Simulation summary

We ran DFT (r2SCAN) on ZrWFe4 (F-43m) and found that its unscreened Drude plasma frequency ħω_p is 3.55 eV, its lowest plasmon energy is 19.86 eV, its solar energy absorption of an opaque layer is 39 %, its visible light transmittance of a 10 nm film is 15 % and its interband ε$_{2}$ averaged over 800–2500 nm is 45.

We ran DFT (r2SCAN) on orthorhombic Ag$_{5}$CaGa$_{7}$ (Imm2) and found that its unscreened Drude plasma frequency ħω_p is 4.72 eV, its lowest of the three principal unscreened plasma energies is 4.62 eV, its lowest plasmon energy is 12.48 eV, its localised surface plasmon Q factor (−ε$_{1}$/ε$_{2}$) for 633 nm light is 0.73, its solar energy absorption of an opaque layer is 26 % and its visible light transmittance of a 10 nm film is 17 %.

We ran DFT (r2SCAN) on Sc2RhZn16 (R3m) and found that its unscreened Drude plasma frequency ħω_p is 3.27 eV, its lowest of the three principal unscreened plasma energies is 3.01 eV, its lowest plasmon energy is 13.15 eV, its localised surface plasmon Q factor (−ε$_{1}$/ε$_{2}$) for 633 nm light is 0.11, its solar energy absorption of an opaque layer is 36 % and its visible light transmittance of a 10 nm film is 22 %.

When La2Pd4AlSn (P-3m1) is calculated with DFT (r2SCAN), the unscreened Drude plasma frequency ħω_p is 4.48 eV, the lowest of the three principal unscreened plasma energies is 2.65 eV, the lowest plasmon energy is 11.73 eV, the localised surface plasmon Q factor (−ε$_{1}$/ε$_{2}$) for 633 nm light is 0.24, the solar energy absorption of an opaque layer is 41 % and the visible light transmittance of a 10 nm film is 48 %.

We ran DFT (r2SCAN) on tetragonal AuGa$_{2}$In$_{2}$ (P4/mbm) and found that its unscreened Drude plasma frequency ħω_p is 7.34 eV, its lowest of the three principal unscreened plasma energies is 6.90 eV, its lowest plasmon energy is 12.12 eV, its localised surface plasmon Q factor (−ε$_{1}$/ε$_{2}$) for 633 nm light is 1.1, its solar energy absorption of an opaque layer is 18 % and its visible light transmittance of a 10 nm film is 12 %.

When tetragonal AgHfTiZr (P4mm) is calculated with DFT (r2SCAN), the unscreened Drude plasma frequency ħω_p is 2.88 eV, the lowest of the three principal unscreened plasma energies is 2.28 eV, the lowest plasmon energy is 14.02 eV, the localised surface plasmon Q factor (−ε$_{1}$/ε$_{2}$) for 633 nm light is 0.39, the solar energy absorption of an opaque layer is 37 % and the visible light transmittance of a 10 nm film is 21 %.

When tetragonal Hf$_{5}$Rh$_{4}$Zn (P4/mmm) is calculated with DFT (r2SCAN), the unscreened Drude plasma frequency ħω_p is 5.04 eV, the lowest of the three principal unscreened plasma energies is 3.19 eV, the lowest plasmon energy is 12.55 eV, the localised surface plasmon Q factor (−ε$_{1}$/ε$_{2}$) for 633 nm light is 0.31, the solar energy absorption of an opaque layer is 40 % and the visible light transmittance of a 10 nm film is 34 %.

When trigonal HfTi$_{2}$Zn$_{3}$ (P$\bar{3}$m1) is calculated with DFT (r2SCAN), the unscreened Drude plasma frequency ħω_p is 2.06 eV, the lowest plasmon energy is 15.46 eV, the localised surface plasmon Q factor (−ε$_{1}$/ε$_{2}$) for 633 nm light is 0.01, the solar energy absorption of an opaque layer is 45 %, the visible light transmittance of a 10 nm film is 23 % and the hyperbolic spectral bandwidth Δ(ħω) is 0.00 eV.

When monoclinic As$_{4}$Ca$_{3}$Pd$_{2}$ (C2/m) is calculated with DFT (r2SCAN), the unscreened Drude plasma frequency ħω_p is 2.53 eV, the lowest of the three principal unscreened plasma energies is 1.32 eV, the lowest plasmon energy is 14.72 eV, the solar energy absorption of an opaque layer is 56 %, the visible light transmittance of a 10 nm film is 31 % and the hyperbolic spectral bandwidth Δ(ħω) is 0.08 eV.

We ran DFT (r2SCAN) on orthorhombic In$_{3}$La$_{2}$Sn (Pmm2) and found that its unscreened Drude plasma frequency ħω_p is 3.30 eV, its lowest of the three principal unscreened plasma energies is 2.78 eV, its lowest plasmon energy is 11.95 eV, its localised surface plasmon Q factor (−ε$_{1}$/ε$_{2}$) for 633 nm light is 0.07, its solar energy absorption of an opaque layer is 46 % and its visible light transmittance of a 10 nm film is 30 %.

We ran DFT (r2SCAN) on hexagonal AsPtSm (P6$_{3}$/mmc) and found that its unscreened Drude plasma frequency ħω_p is 2.63 eV, its lowest plasmon energy is 14.37 eV, its solar energy absorption of an opaque layer is 53 %, its visible light transmittance of a 10 nm film is 30 %, its hyperbolic spectral bandwidth Δ(ħω) is 0.00 eV and its interband ε$_{2}$ averaged over 800–2500 nm is 23.

When Y5AgGa2 (I4/mcm) is calculated with DFT (r2SCAN), the unscreened Drude plasma frequency ħω_p is 1.64 eV, the lowest plasmon energy is 12.85 eV, the localised surface plasmon Q factor (−ε$_{1}$/ε$_{2}$) for 633 nm light is 0.74, the solar energy absorption of an opaque layer is 42 %, the visible light transmittance of a 10 nm film is 45 % and the hyperbolic spectral bandwidth Δ(ħω) is 0.00 eV.

We ran DFT (r2SCAN) on trigonal As$_{2}$PSc$_{3}$ (P$\bar{3}$m1) and found that its unscreened Drude plasma frequency ħω_p is 2.67 eV, its lowest plasmon energy is 0.64 eV, its transparency window width above the plasmon energy is 0.00 eV, its solar energy absorption of an opaque layer is 58 %, its visible light transmittance of a 10 nm film is 31 % and its hyperbolic spectral bandwidth Δ(ħω) is 0.00 eV.

We ran DFT (r2SCAN) on hexagonal InN$_{2}$Sc$_{4}$Sn (P$\bar{6}$m2) and found that its unscreened Drude plasma frequency ħω_p is 3.94 eV, its lowest of the three principal unscreened plasma energies is 1.43 eV, its lowest plasmon energy is 13.05 eV, its localised surface plasmon Q factor (−ε$_{1}$/ε$_{2}$) for 633 nm light is 0.19, its solar energy absorption of an opaque layer is 46 % and its visible light transmittance of a 10 nm film is 38 %.

When LaMgRu (C2/m) is calculated with DFT (r2SCAN), the unscreened Drude plasma frequency ħω_p is 3.09 eV, the lowest of the three principal unscreened plasma energies is 2.40 eV, the lowest plasmon energy is 13.19 eV, the localised surface plasmon Q factor (−ε$_{1}$/ε$_{2}$) for 633 nm light is 0.14, the solar energy absorption of an opaque layer is 43 % and the visible light transmittance of a 10 nm film is 23 %.

When orthorhombic AsAu$_{3}$Ba$_{2}$ (Fmmm) is calculated with DFT (r2SCAN), the unscreened Drude plasma frequency ħω_p is 2.77 eV, the lowest of the three principal unscreened plasma energies is 1.13 eV, the lowest plasmon energy is 10.46 eV, the solar energy absorption of an opaque layer is 55 %, the visible light transmittance of a 10 nm film is 40 % and the hyperbolic spectral bandwidth Δ(ħω) is 0.00 eV.